MgAl₃ (R3̄m) by r2SCAN meta-GGA => net magnetic moment μ 0.0 μ_B/atom
HgSe (P3̄m1) by rev-vdW-DF2 => enthalpy of formation 0.0 eV atom⁻¹; vs experiment: HgSe (α, F-43m): formation enthalpy = -60 kJ/mol (298.15 K, third-law evaluation, gas flow vapour pressure)
Ta₂WSi₆ (I4/mmm), (107) facet by r²SCAN+rVV10 => E_surf 2.5 J/m^2
CdSbAs (I2₁2₁2₁), temperature: 900, bands: hse06, carriers: holes, doping: 19 by strained cells' levels (r²SCAN, without spin-orbit coupling) => DP constant for holes 1.2 eV